Computed values

At the harmonic transition-state theory on r2SCAN+rVV10//rev-vdW-DF2 level, the reaction SiHSiH* → 2 SiH* on Ru(10-11) (remark: the same calculation in rev-vdW-DF2 missed its lab check on barriers) shows a log10 of the reverse reaction rate per site in s⁻¹ at unit coverages and 300 °C of 5.4.
According to harmonic transition-state theory on optB88-vdW//rev-vdW-DF2, the reaction H2O* + I* → HI* + OH* on Si-terminated hexagonal MoSi2(10-11) (remark: the same calculation in rev-vdW-DF2 missed its lab check on barriers) has a log10 of the reverse reaction rate per site in s⁻¹ at unit coverages and 300 °C of 9.7.
According to harmonic transition-state theory on optB88-vdW//rev-vdW-DF2, the reaction CH2C* → CHC* + H* on Al-terminated θ-CuAl2(001) (remark: the same calculation in rev-vdW-DF2 missed its lab check on barriers; the surface itself rearranges) has a log10 of the reverse reaction rate per site in s⁻¹ at unit coverages and 300 °C of 7.9.
According to harmonic transition-state theory on r2SCAN+rVV10//rev-vdW-DF2, the reaction Si3H8* → SiH3SiHSiH3* + H* on Si-terminated C49-TiSi2(021) (axes a < c < b) (remark: the same calculation in rev-vdW-DF2 missed its lab check on barriers; further bonds break past the saddle) has a log10 of the reverse reaction rate per site in s⁻¹ at unit coverages and 300 °C of 4.9 and a log10 of the reactive sticking coefficient at 300 °C of 0.0.
According to harmonic transition-state theory on RPBE//rev-vdW-DF2, the dissociation of adsorbed Al(C2H5)2(acac) into adsorbed Al(C2H5)2 and adsorbed acac on Al/Co-terminated CoAl(110) (acac: acetylacetonate) (remark: the program warned about an electronic state; DFT didn't follow the whole path) has a log10 of the reverse reaction rate per site in s⁻¹ at unit coverages and 300 °C of 6.0 and a log10 of the reactive sticking coefficient at 300 °C of -21.9.
At the harmonic transition-state theory on r2SCAN+rVV10//rev-vdW-DF2 level, the P2(a) → 2 P(a) step on a TaSi2(10-12) slab with Si termination (remark: the same calculation in rev-vdW-DF2 missed its lab check on barriers) shows a log10 of the reverse reaction rate per site in s⁻¹ at unit coverages and 300 °C of 5.6.
According to harmonic transition-state theory on RPBE//rev-vdW-DF2, the surface reaction SiCl_ad → Cl_ad + Si_ad on the Ni termination of δ-Ni2Si(100) (unit cell with b < a < c) (remark: the surface itself rearranges; the saddle is mainly another motion than the bond's breaking) has a log10 of the reverse reaction rate per site in s⁻¹ at unit coverages and 300 °C of 8.5.
According to harmonic transition-state theory on rev-vdW-DF2, the reaction SiCl(CH3)2* → Si(CH3)2* + Cl* on Mo(110) (remark: this method missed its lab check on barriers; no saddle was found on the path; a reactant or product has no intact minimum) has a log10 of the reverse reaction rate per site in s⁻¹ at unit coverages and 300 °C of 6.2.
At the harmonic transition-state theory on RPBE//rev-vdW-DF2 level, the B2(a) → 2 B(a) step on an Al3Ti(110) slab with Al termination (remark: the surface itself rearranges; the saddle has no imaginary mode on a rigid slab; a lower path, on which other bonds change too, may exist) shows a log10 of the reverse reaction rate per site in s⁻¹ at unit coverages and 300 °C of 11.2.
At the harmonic transition-state theory on optB88-vdW//rev-vdW-DF2 level, the Al(CH3)2Cl + RuCl4 → Al(CH3)2Cl2 + RuCl3 reaction with all species adsorbed on Al-terminated RuAl(100) (remark: the same calculation in rev-vdW-DF2 missed its lab check on barriers; a bond is so stretched that an adsorbate may be little more than its pieces; close to its periodic image, so may depend on the cell's size; further bonds break past the saddle) shows a log10 of the reverse reaction rate per site in s⁻¹ at unit coverages and 300 °C of 4.7.
According to harmonic transition-state theory on rev-vdW-DF2, loss of one H from BH2OC(CH3)(CHC(CH3)(O))* to form BHOC(CH3)(CHC(CH3)(O))* and H* on rhodium (211) (remark: this method missed its lab check on barriers; a bond is so stretched that an adsorbate may be little more than its pieces) has a log10 of the reverse reaction rate per site in s⁻¹ at unit coverages and 300 °C of 7.4.
At the harmonic transition-state theory on RPBE//rev-vdW-DF2 level, the reaction of adsorbed Al(C2H5)3Cl with adsorbed Ti(CH3)Cl2 to give adsorbed Al(C2H5)2Cl and adsorbed Ti(C2H5)(CH3)Cl2 on Al-terminated γ-TiAl(110) shows a log10 of the reverse reaction rate per site in s⁻¹ at unit coverages and 300 °C of 3.6.
According to harmonic transition-state theory on optB88-vdW//rev-vdW-DF2, cyclo[CH(SiI)CHCHCHCH]* → Cp(ads) + SiI* on the Si-terminated (10-12) surface of NbSi2 (remark: the same calculation in rev-vdW-DF2 missed its lab check on barriers; a pose with a barely broken bond is lower; the barrier may be too low, as DFT didn't follow the whole path) has a log10 of the reverse reaction rate per site in s⁻¹ at unit coverages and 300 °C of 6.1.
At the harmonic transition-state theory on r2SCAN+rVV10//rev-vdW-DF2 level, the reaction Si3H8* → SiH3SiHSiH3* + H* on Si-terminated CoSi2(111) precovered with 6.3 CH2CHCH2 per nm² (1.12 nm² cell) (remark: the same calculation in rev-vdW-DF2 missed its lab check on clean surfaces' barriers; the surface itself rearranges; an adsorbed state may be short-lived; the search may have missed a lower arrangement of the layer; the barrier may be too low, as DFT didn't follow the whole path) shows a log10 of the reverse reaction rate per site in s⁻¹ at unit coverages and 300 °C of -0.6.
According to harmonic transition-state theory on RPBE//rev-vdW-DF2, bond cleavage in CH2CHC* yielding CHCHC* and H* on the Mo/N-terminated (001) facet of β-phase Mo2N has a log10 of the reverse reaction rate per site in s⁻¹ at unit coverages and 300 °C of 6.1.
According to harmonic transition-state theory on RPBE//rev-vdW-DF2, Ir(CH2CHCH2)3(ads) → Ir(CH2CHCH2)2(CH2CCH2)(ads) + H(ads) on the Ir(111) surface has a log10 of the reverse reaction rate per site in s⁻¹ at unit coverages and 300 °C of -4.1 and a log10 of the reactive sticking coefficient at 300 °C of -8.6.